Calculated properties

We ran r2SCAN+rVV10 on CsRb2ReO4 [I-4] and found that its computed energy band gap is 2.4 eV. When Ta3Pb [P4/mmm] is calculated with HSE06 hybrid DFT, the computed energy band gap is 0.0 eV. As measured, Ta3Pb (Pm-3n) has a band gap of 0 eV (a metal, no gap). When Cu4Si [I4/m] (+1.5% uniaxial strain along [001]) is calculated with OFR2, the computed energy band gap is 0.0 eV. We ran HISS on AlGeS2 [R-3m] (on the lattice of AlSnS2) and found that its computed energy band gap is 0.0 eV. When tungsten diarsenide [C2/m] (-1.2% biaxial strain in the (010) plane) is calculated with v2-sregTM, the computed energy band gap is 0.0 eV. When NbIrSn [F-43m] (+1.6% biaxial strain in the (001) plane, other dimensions held) is calculated with r2SCAN meta-GGA, the computed energy band gap is 0.8 eV. We ran HSE06 hybrid DFT on V4CoZn [P4/mmm] and found that its computed energy band gap is 0.0 eV. We ran HISS on RePt3 [I4/mmm] and found that its computed energy band gap is 0.0 eV. When TeAsCl [P63mc] is calculated with r2SCAN meta-GGA, the computed energy band gap is 1.4 eV. We ran GFN1-xTB (tight binding) on 4H-SiC [P63mc] (+0.8% uniaxial strain along [11-20]) and found that its computed energy band gap is 2.4 eV. Experimentally, unstrained SiC (4H, P63mc) has a band gap of 3.3 eV (indirect). When AlB2N3 [P3m1] is calculated with PBE0, the computed energy band gap is 5.1 eV. We ran r2SCAN meta-GGA on hafnium monosulfide [I41md] and found that its computed energy band gap is 0.2 eV. We ran revTPSS on ScInBiO2 [I4mm] and found that its computed energy band gap is 0.0 eV. When ZnIn2HfO6 [R3] (on the lattice of ZnIn2GeO6) is calculated with HISS, the computed energy band gap is 5.1 eV. When CaHgCl2 [R-3m] (+3.38% shear strain between [0001] and [11-20]) is calculated with HSE06 hybrid DFT, the computed energy band gap is 3.6 eV. When Rb4Pt2S2TeSe [Cm] is calculated with r2SCAN meta-GGA, the computed energy band gap is 1.3 eV. When SrCa2Ga4 [Immm] is calculated with HSEsol, the computed energy band gap is 0.0 eV. We ran r2SCAN-L on Sr2TeH2 [I4/mmm] (on the lattice of Ca2TeH2) and found that its computed energy band gap is 1.8 eV. We ran AK13 on Al7P3As2Sb2 [R3m] and found that its computed energy band gap is 1.4 eV. When CdRh2Al [Fm-3m] (on the lattice of CdRh2In) is calculated with DFT (PBEsol), the computed energy band gap is 0.0 eV. When Mo2WSe6 [Cm] (at 1.5 GPa) is calculated with GLLB-SC, the computed energy band gap is 1.3 eV. When Mg6Tl2N [Fm-3m] is calculated with HSE06 hybrid DFT, the computed energy band gap is 0.0 eV. When YNiAs [P63/mmc] is calculated with TPSS, the computed energy band gap is 0.0 eV. When Na3CrMo2O6 [C2/m] is calculated with PBEsol+DMFT (remark: not the ground state), the computed energy band gap is 0.6 eV. We ran mTASK on Mg5ZnO6 [P4/mmm] (+2% biaxial strain in the (001) plane) and found that its computed energy band gap is 4.6 eV. When Mg2Zn2SeTe3 [Cm] is calculated with HSE06 hybrid DFT, the computed energy band gap is 2.2 eV. When Ge2N2O [Cc] is calculated with HSE06 hybrid DFT, the computed energy band gap is 4.3 eV. We ran HSE06 hybrid DFT on ordered Mg0.5Cd0.5Cu [I4/mmm] (on the lattice of MgAgCu2) and found that its computed energy band gap is 0.0 eV. We ran HSE06 hybrid DFT on Ba2InPO6 [Fm-3m] and found that its computed energy band gap is 2.3 eV. When Sr2MgO2ClBr [I4mm] is calculated with HSE06 hybrid DFT, the computed energy band gap is 5.3 eV. When Au2SiS3 [Cmc21] is calculated with rVV10, the computed energy band gap is 1.1 eV. When Hf2TaSe4Te2 [P3m1] is calculated with HSEsol+SOC, the computed energy band gap is 0.0 eV.